First-principles data

* Eu1 H4 Mg1 Ni1 (P2₁3, #198): r2SCAN+SOC spin-only magnetisation 1.05 T